Simulation summary

crystal, space group, theory, magnetization M [μ_B/atom]
YbAs, Fm-3m, B3LYP, 0.14
EuWO4, I4_1/a, r²SCAN, 1.17